DFT results

When H at an interstitial site in amorphous In-Ga-Zn oxide (In:Ga:Zn = 10:1:1 at. ratio) (N = 177 atoms, sample 6) is calculated with r2SCAN + transition-state theory (remark: a learned potential made the glass; the activation energy is too high, to judge by measurements), the log10 D (cm²/s) at 100 °C, q = +1 is -17.2 and the log10 D (cm²/s) at 200 °C, q = +1 is -13.7.

When a complex of a fluorine atom occupying an oxygen lattice site and an yttrium atom occupying a zirconium lattice site in HZO (HfZrO$_{4}$) (space group Pc) (polar orthorhombic phase, Hf and Zr in alternate (001) planes, charge -1, spin 1/2, on the O site with 1 Hf and 2 Zr at a mean 2.11 Å, about C1 symmetry, nucleus: O with 2 Zr at 2.01 to 2.21 Å and 1 Hf at 2.08 Å, 2.21 Å from the atom with the most spin) is calculated with HSE06 (remark: this charge is never the stable one), the principal component of A(¹⁷O) with the smallest absolute value is -0.20 MHz, the ¹⁷O principal hyperfine coupling constant (middle by magnitude) is -0.65 MHz, the ¹⁷O principal hyperfine coupling constant (largest in magnitude) is -11.3 MHz and the core spin-polarisation contribution to A$_{iso}$(¹⁷O) is 2.01 MHz.

When Mo on Sn's site in rutile SnO2 (space group P42/mnm) (charge +1, spin 1/2, about D2h symmetry, nucleus: O with 3 Sn at 2.06 to 2.07 Å, 4.97 Å from the atom with the most spin, mean of 4 alike) is calculated with HSE06, the isotropic ¹⁷O hyperfine constant A$_{iso}$ is -0.48 MHz, the anisotropic ¹⁷O hyperfine coupling constant b (A∥ = a + 2b) is -0.24 MHz, the electric quadrupole interaction constant eQV_zz/h of O-17 is 6.67 MHz, the EFG asymmetry parameter η is 0.07, the Voronoi spin population of the atom is 0.001 electrons and the p-orbital spin population in the atom's PAW sphere is 0.001 electrons.

We ran LAK on r2SCAN geometries on an In atom (bonded to 5 O at 2.09 to 2.20 Å) in amorphous In-Zn oxide (In:Zn = 5:1) (defect-free, quenched sample 3) (remark: such values missed their lab check, which had only other elements; a learned potential made the glass) and found that its nuclear quadrupole interaction constant C_Q(¹¹⁵In) is 195 MHz.